Calculated properties

Crystal; Symmetry; System; Theory; Remark; Result
Cu; Fm-3m; ordered alloy with Nb substituting for 1 of 16 Cu atoms, Cu15Nb, no net charge, symmetry Im-3m, stretched along [110], other stresses zero; r2SCAN; -; "transverse strain ε⊥ orthogonal to [001] and the load under an applied tensile strain of 1% 0.2 %; transverse strain ε⊥ orthogonal to [001] and the load under an applied tensile strain of 2.5% 0.5 %; transverse strain ε⊥ orthogonal to [001] and the load under an applied tensile strain of 5% 1.2 %; transverse strain ε⊥ orthogonal to [001] and the load under an applied tensile strain of 6.2% 1.7 %; transverse strain ε⊥ orthogonal to [001] and the load under an applied tensile strain of 7.5% 2.4 %; transverse strain ε⊥ orthogonal to [001] and the load under an applied tensile strain of 10% 4.7 %"
gaseous Hf(GeH3)(NMe2)3; -; name: tris(dimethylamido)(germyl)hafnium; ωB97M-V//ωB97X-D3(BJ); the ion is at best metastable; "hafnium 5d content of the orbital containing the added electron in the relaxed negative ion 65 %; hafnium 6s content of the orbital containing the added electron in the relaxed negative ion 11 %; hydrogen 1s content of the orbital containing the added electron in the relaxed negative ion 6 %; fraction of the excess-electron orbital not spanned by the occupied free-atom shells at the anion equilibrium geometry 9 %; RMS radius of the excess-electron orbital in the relaxed anion 2.1 Å"
rutile GeO2; P42/mnm; Tc on Ge's site, in its lowest form at each charge; r2SCAN; "the supercell may bias an open shell's anisotropy; not checked against measurements"; "lowest eigenvalue of the elastic dipole tensor in charge state +2, with the Fermi level at the VBM (positive for lattice expansion) 4.3 eV; intermediate principal component of the defect elastic dipole in charge state +2, Fermi energy at the valence-band maximum, positive for a defect that expands the host 10.5 eV; maximum eigenvalue of the elastic dipole tensor Pij for q = +2 and EF = E_VBM (positive = expansive) 12.1 eV"
one sulfur atom on suspended defect-free graphene; -; -; transition-state theory on HSE06-D3(BJ) on r2SCAN+rVV10 geometries; "not checked against measurements; bonds of the sheet break open; the atom probably desorbs more easily than it passes; rough, by a factor of ten or more; no tunnelling"; "lg(k_cross/s⁻¹) for the barrier through the sheet (from the landing site, 25 °C) -154.6; lg(k_cross/s⁻¹) for the barrier through the sheet (from the landing site, 400 °C) -61.7"
bixbyite In2O3(111) fluorinated with 3.4 bridging F per nm²; -; recoil ejection of O from the surface, PKA: O with 3 O–In bonds to the surface, depth from topmost atom: 0.63 Å, E_PKA = 6.958 eV, direction: outward normal, cell: 1.78 nm², temperature: 0 K, one trajectory; r2SCAN molecular dynamics; -; "perpendicular kinetic energy E⊥ of O at 5.99 fs 6.10 eV; perpendicular kinetic energy E⊥ of O at 12.8 fs 3.95 eV; perpendicular kinetic energy E⊥ of O at 20.12 fs 2.18 eV; perpendicular kinetic energy E⊥ of O at 31.84 fs 1.26 eV; perpendicular kinetic energy E⊥ of O at 46.86 fs 0.72 eV; perpendicular kinetic energy E⊥ of O at 67.73 fs 0.42 eV"
near-interface Ge dangling bond (three O neighbours) with an extra H, GeO2 on Ge(001); -; a-GeO2 side of interface 2, d = 3.6 Å; HSE06; "one site in one model; a nearby site is lower; a lower state of another sort isn't counted; a lower structure may be missing; not checked against measurements"; "dissociation energy for release of a free H atom, defect charge q = 0 in both initial and final states 3.55 eV; H binding energy with respect to the isolated atom, Fermi energy at the centre of the Ge band gap (positive if binding is favourable) 3.55 eV"
germanium (100) surface in the 2×1 reconstruction with one chlorine atom at each end of every dimer; -; "etch step (*Ge)2GeCl2 + H2O(g) → (*Ge)GeCl2(OH) + *GeH (H2O breaking the Ge-Ge back bond; once the site has reacted with 1 Cl2), 1.28 nm² surface cell"; HSE06-D3(BJ)//r2SCAN+rVV10; "r2SCAN+rVV10 missed its lab check on barriers; a higher saddle may lie on the way; includes the strain of a crowded layer; the saddle covers only a later part of the step"; "intrinsic activation barrier (referenced to the adsorbed reactants) 0.69 eV; transition-state energy relative to the separated reactants 0.32 eV; Ea,overall (largest value of later-state energy minus earlier-state energy) 0.69 eV"
hydroxyl-terminated α-Al2O3(0001) at a bridging OH coverage of 15.3 nm⁻²; -; "C atom (bonded to H, 2 C and Mg; one of 3 alike) of intact adsorbed MgCp2, at a coverage of 0.73/nm²"; r2SCAN+rVV10; partly dissociated, with a bond stretched by over 18%; "d(C–H) 1.08 Å; d_min(C–C) 1.41 Å; largest bond length d(C–C) 1.44 Å; d(C–Mg) 2.36 Å; height relative to the topmost heavy atom of the surface before adsorption 2.9 Å"